Computed values

Sr2PtSn6 (P-3m1), (0001) surface, 6.0 Å film by PET-MAD-S 1.6 (machine-learned potential) => specific surface energy 0.58 J/m2
Ti3In2Se6 (C2/m) by MACE-MPA-0 (machine-learned potential) => mean atomic volume 23.8 Å^3/atom
(010)-oriented La₂PtGa surface (P2₁/m), film 8.6 angstroms in thickness by r²SCAN+SOC (remark: doubtful: it includes the strain energy of another functional's geometry) => specific surface energy 0.97 J/m2
(110)-oriented Rb₂MgCdF₆ surface (Fm3̄m), film 11.9 angstroms in thickness by r2SCAN => specific surface energy 0.93 J/m2
SbGaSe₂Te, As atom occupying a Se lattice site (2-fold site) in a sheet, 1 out of 8 by LDA (remark: doubtful: the cells may differ in a second way, such as a distortion that only some of them made, so their differences needn't come from the stated change) => WF 5.60 eV
CoNiCu (P4mm) by optB88-vdW => DOS within ~0.2 eV of E_F 1.066 states/eV per atom, spin polarization near the Fermi level -66.51 %, largest on-site spin moment 1.623 Bohr magnetons
BaCu₂P₂ (P4/nmm) by EV93 => calculated VBM–CBM gap 0.00 eV
(010)-oriented BaSrCdAs₂ surface (Cmc2₁), film 8.7 angstroms in thickness by HSE06 => specific surface energy 0.63 J/m2